r2SCAN+DMFT at 600 K with a fixed double counting, paramagnetic, with an assumed rate for phonons gives MnNdB4 in Pbam (double counting: fixed, bands: r2scan, kelvin: 600) a DMFT-calculated specific electrical resistance at 600 K of 195 uOhm cm.
DFT-r2SCAN predicts that the WO3 (01-12) surface in R3c has a surface energy γ of 0.48 J/m².
ensemble Monte Carlo (on r2SCAN's valleys corrected by HSE06) gives SnMgCu2S4 in I-42m a relative decrease in electron velocity between the peak-velocity field and twice that field of 21 %, a maximum of the electron velocity–field curve of 1.41 10⁷ cm/s, an electric field to reach 90% of the maximum electron drift velocity of 29 kV/cm, a μ_e along the field (Monte Carlo) of 810 cm² V⁻¹ s⁻¹, a field E_peak of maximum electron drift velocity of 44 kV/cm and an electron ⟨E⟩ at 100 kV/cm of 0.376 eV.
r2SCAN+U gives ULi3F6 in P4/nmm a total magnetic moment per atom of 0.00 μB/atom.
DFT-HSE06 gives Cu2Ga2Se3S in C2 an atomic volume of 21.3 A^3/atom.
DFT-r2SCAN predicts that GaSiCN in I212121 has a total magnetic moment per atom of 0.00 μB/atom.
r2SCAN+U predicts that Mn2TiO6 in Cm has an atomic volume of 10.2 A^3/atom.
DFT-r2SCAN gives the Fe3V (211) surface in Fm-3m a surface energy γ of 2.71 J/m².
DFT-r2SCAN gives the AlCd2AgS4 (101) surface in I-42m a surface energy γ of 0.50 J/m².
r2SCAN with the coupling to phonons predicts that AlNb6Ta in Pmm2 has an electronic heat capacity coefficient γ_el (r2SCAN functional) of 25.79 mJ/(mol K²).
anisotropic Eliashberg theory in PBEsol predicts that Nb2B2C in R-3m has a T_c (aniso. Eliashberg) of 10.4 K.
DFT-r2SCAN gives Si17C18 in Cm a formation enthalpy of -0.24 eV atom⁻¹.
r2SCAN+U predicts that RuTi3O8 in P2/m has a total magnetic moment per atom of 0.00 μB/atom.
r2SCAN+rVV10 gives Be2CuBS4 in Pnma a total magnetic moment per atom of 0.00 μB/atom.
r2SCAN+U+rVV10 predicts that NiGaAlO4 in Imma (temperature: 300) has a Γ_4ph/Γ_total of heat-carrying phonons at 300 K (r2SCAN+U, BTE) of 2.2 % and a mean free path at which the normalized cumulative κ_ph reaches 0.5 at 300 K in r²SCAN+U BTE calculations of 178.8 nm.
DFT (LDA) gives Bi12LaSr15Br4 in Im-3m a compression modulus of 35 GPa.